First-principles data

compound, system, functional, remark, result
reaction of [SiO2(OH)2]²⁻ with C2H4O2 in water to give [SiO2(C2H3O2)(OH)]²⁻ and H2O, "ligand, in any protonation state: acetate", r²SCAN-D4/SMD//B3LYP-D4 with 12 explicit outer waters, "not checked against measurements, and ωB97M-V/SMD's mean absolute error on binding constants is 1.8 log units", log10 of the equilibrium constant at 25 °C -1.3
gaseous Ta(OMe)5, name: pentamethoxotantalum, ωB97M-V//ωB97X-D3(BJ), -, change in the cation's energy on relaxing from the neutral's geometry -1.37 eV
"HfO2 (polar orthorhombic, No. 29) doped with Y and Nb on 6.25% and 6.25% of the cation sites respectively", "(001) film at +2% biaxial strain, one quasi-random Hf28Y2Nb2O64 cell", r²SCAN, not checked against measurements, mean static permittivity (at fixed strain) 26.1; static permittivity normal to the film (at fixed strain) 26.8; mean optical permittivity 4.75; static permittivity along the long axis a (at fixed strain) 20.9; static permittivity along b (at fixed strain) 30.6; static permittivity along the polar axis c (at fixed strain) 26.8
reaction Ru(CO)4* + O* → Ru(CO)3* + CO2* on the Ru(0001) surface, -, RPBE//rev-vdW-DF2, "only an estimate, as no saddle converged", activation barrier from the separately adsorbed reactants 1.67 eV